DFT results

Sc2RuNi [P4/mmm] / AM05 (remark: doubtful) / N(E) within ~0.2 eV of EF 0.416 states/eV per atom / mean Fermi velocity ⟨vF⟩ 3.835 10⁵ m/s
Ti3In [I4/mmm], +1% uniaxial strain along [001] / v2-sregTM / N(E) within ~0.2 eV of EF 0.902 states/eV per atom / mean Fermi velocity ⟨vF⟩ 2.464 10⁵ m/s